Formula  System  Method  Remark  Energy of mixing from Nb3SnS8 and Nb3SnSe8 as such sheets [meV/atom]
Nb3SnSe5S3  2D slab  PET-OMat-S (machine-learned potential)  doubtful: the cell and its end members may not have kept one structure  5.193